formula, case, method, remark, ΔE_B(Hf 4f7/2) relative to Hf with 4 N nearest neighbors in gas-phase Hf(NEtMe)4 [eV]
surface-hydroxylated m-HfO₂(-111) (2.3 OH_t and 2.3 OH_br per nm²), "Hf atom (in C3H8HfN; bonded to N, and to 3 O of the surface) of the adsorbed product of the step O-H* + (O)2Hf(NEtMe)2* → (O)3Hf(NEtMe)* + HNEtMe (earlier: Hf(NEtMe)4 binds at O-H and loses NEtMe as HNEtMe, then the grafted group loses NEtMe as HNEtMe to another O-H), surface coverage 0.76 nm⁻²", HSE06 ΔSCF on r2SCAN+rVV10 geometries, not checked against measurements; the product may have lower forms; less sure for a transition metal in a compound, 0.74